First-principles data

[DD-r2SCAN] rhombohedral AlLaO₃ [R-3c, #167], defect pair of substitutional Si on the Al site and an O monovacancy, global-minimum configuration found for each charge state (remark: the pair may not be bound; not checked against measurements): (2+/3+) triple donor level above the valence band = 3.97 eV
[DD-r2SCAN] β-Ga₂O₃ [C2/m, #12], defect pair of substitutional Be on the Ga site and substitutional Sn on the Ga site, global-minimum configuration found for each charge state (remark: not checked against measurements): (0/1+) donor level above the valence band = 1.63 eV, pressure coefficient of the (+1/0) charge transition level with respect to the valence band edge = -8 meV/GPa, rate of change with pressure of E_C − E_T for the (+1/0) level = 53 meV/GPa
[HISS] 4H-SiC [P6₃mc, #186], defect pair of substitutional Be on the Si site and substitutional Mg on the Si site, both on k sites of Si, spin moment 0 μB in charge state -2 and 1 μB in charge state -3, metastable in charge state -3 (remark: the spin is unsure; the pair isn't bound at some charges; this method missed its lab check): (3−/2−) triple acceptor level above the valence band = 1.63 eV, (3−/2−) triple acceptor level below the conduction band = 2.05 eV
[r2SCAN] cubic diamond (C), defect pair of a substitutional Be impurity and a substitutional Mg impurity, global-minimum configuration found for each charge state: (2−/1−) double acceptor level above the valence band = 2.70 eV, pressure coefficient of the (-1/-2) charge transition level with respect to the valence band edge = 3 meV/GPa, rate of change with pressure of E_C − E_T for the (-1/-2) level = 2 meV/GPa
[G0W0@r2SCAN + r2SCAN+rVV10 relaxation energies] AlIn₃As₄ [P-43m, #215], substitutional Re on the Al site, ordered alloy (remark: spin-orbit coupling matters here, and is left out; less sure for a partly filled d or f shell; not converged with the cell's size; not checked against measurements): (0/1+) donor level above the valence band = 0.61 eV
[DD-RSH-CAM] Al₇InN₈ [Cm, #8], substitutional Pd on the Al site, atomically ordered alloy, substitution at the 2a Wyckoff site, 4 neighbouring N atoms, average site–N distance 1.91 Å (remark: less sure for a partly filled d or f shell; a charge may not be stable): (1+/2+) double donor level above the valence band = 0.14 eV, (1+/2+) double donor level below the conduction band = 5.07 eV
[HSE06 on r2SCAN geometries] additional titanium atom in the amorphous SiO₂ matrix, lowest-energy site per supercell, averaged over supercells (remark: not checked against measurements; a learned potential made the glass): (2+/3+) triple donor level above the valence band = 1.84 eV, (1+/2+) double donor level above the valence band = 3.28 eV, (0/1+) donor level above the valence band = 4.84 eV
[HSE06] wurtzite GaN [P63mc], Mn on Ga's site next to a vacancy of Ga, in its lowest form at each charge (remark: the spin is unsure; not checked against measurements): (0/1+) donor level above the valence band = 0.99 eV, pressure coefficient of the (+1/0) charge transition level with respect to the valence band edge = 10 meV/GPa, rate of change with pressure of E_C − E_T for the (+1/0) level = 28 meV/GPa
[HSE06] AlN, substitutional Na on the Al site (remark: the host's gap may be too narrow): (0/1+) donor level above the valence band = 0.89 eV, (0/1+) donor level below the conduction band = 4.70 eV, (1−/0) acceptor level above the valence band = 1.35 eV, (1−/0) acceptor level below the conduction band = 4.25 eV
[r2SCAN with HSE06 band edges] YAG (Al₅Y₃O₁₂), substitutional vanadium on the Y site (remark: less sure for a partly filled d or f shell; the host's gap may be too narrow; this method missed its lab check): (1+/2+) double donor level above the valence band = 1.20 eV, (1+/2+) double donor level below the conduction band = 5.06 eV, (0/1+) donor level above the valence band = 2.19 eV, (0/1+) donor level below the conduction band = 4.06 eV, (1−/0) acceptor level above the valence band = 4.57 eV, (1−/0) acceptor level below the conduction band = 1.68 eV
[DD-RSH-CAM] luzonite Ga3AlAs4 [P-43m], Au on Ga's site, an ordered alloy (remark: not converged with the cell's size; spin-orbit coupling matters here, and is left out; less sure for a partly filled d or f shell; a lower state may be missing): (1−/0) acceptor level above the valence band = 0.44 eV, (1−/0) acceptor level below the conduction band = 1.45 eV
[r2SCAN+rVV10 with HSE06 band edges + a polaron self-interaction correction] CdTe, substitutional Sb on the Cd site (remark: spin-orbit coupling matters here, and is left out): (0/1+) donor level above the valence band = 1.19 eV, (0/1+) donor level below the conduction band = 0.38 eV